DFT results

GGA-PBE predicts that Pt12ZnAl3 (space group P4/mmm, no. 123) has a theoretical density of 17.14 g/cm3, an average nearest-neighbour interatomic distance of 2.754 angstrom, a lattice constant a of 3.921 angstrom, a length of lattice vector c of 15.68 angstrom and a ⟨dNN⟩ (Pt site, 12-fold coordination) of 2.772 angstrom.
PET-MAD-S 1.6 (machine-learned potential) gives Ga2SbF (space group P-6m2, no. 187) (remark: doubtful: it includes the strain energy of another functional's geometry) a formation enthalpy of -0.60 eV per atom.
GGA-PBE gives SnGe2O6 (space group C2) (-2.4% biaxial strain in the (001) plane) an electron band mass of 0.40 m_e.
PBE0 predicts that SrMg2N2 (space group P-3m1, no. 164) has a calculated smallest direct gap of 3.459 eV.
SevenNet-l3i5 (machine-learned potential) gives GeSiS4 (space group I-4, no. 82) a frequency of the lowest Γ-point optical mode (negative values denote imaginary frequencies) of 89.33 cm⁻¹.
r²SCAN gives In3P2As (space group P-3m1, no. 164) a cell volume per atom of 21.5 Å³/atom.
MACE-MPA-0+D3(BJ) (machine-learned potential) predicts that lutetium orthoniobate (space group P-4m2, no. 115) has a cell volume per atom of 11.1 Å³/atom.
GGA-PBEsol gives Ba2TiTaO6 (space group P4/mmm, no. 123) a near-Fermi-level density of states (DOS, window half-width ≈ 0.2 eV) of 0.212 states/eV per atom, an arithmetic mean of the Voigt and Reuss shear moduli of 110.0 GPa, a Young's modulus (Voigt–Reuss–Hill average) of 274.7 GPa, an elastic modulus C11 of 354.3 GPa, an elastic modulus C12 of 105.9 GPa and an elastic modulus C13 of 99.89 GPa.